1. bare Mo(110), reaction Mo(CO)6 → Mo(CO)5* + CO* at a full inhibitor layer of (dimethylamino)trimethylsilane (bound by SiMe3(NMe2) → SiC5H14N* + ½ H2; 2.0 per nm²), less one molecule per cell,, 1.54 nm² cell, gas at 10 Pa: transition-state theory on r²SCAN+rVV10 (remark: not checked against measurements; from a constrained structure, not a true saddle; the product can fall back, so it assumes a further step that takes 1 s; with estimated vibrations) log10 of the net turnover frequency in s⁻¹ at 150 °C, neglecting competing reactions 4.0, log10 of the net turnover frequency in s⁻¹ at 250 °C, neglecting competing reactions 3.8, log10 of the net turnover frequency in s⁻¹ at 350 °C, neglecting competing reactions 3.5